Co4Ge2Sn4Y (space group I-42m, #121)
functional: r²SCAN
magnon stiffness: 289 meV Å²
exchange stiffness coefficient: 0.85 pJ/m

FeLa2Mg4Pt (space group Amm2, #38)
functional: r²SCAN
main component V_zz of the EFG tensor at Pt: 31.0 ×10²¹ V/m²
Pt-site field-gradient asymmetry parameter: 0.41

MnZn2 (space group P-62m, #189)
functional: r2SCAN with spin–orbit coupling
magneto-crystalline anisotropy energy density K_MCA: -0.65 MJ/m³
magnetocrystalline anisotropy (MCA): -0.17 meV per magnetic atom

Ca2Ni4IrSb3 (space group P-4m2)
functional: r²SCAN
magnitude of the Ir quadrupole coupling constant: 52.9 MHz
Ir NQR frequency ν_NQR (highest line): 26.4 MHz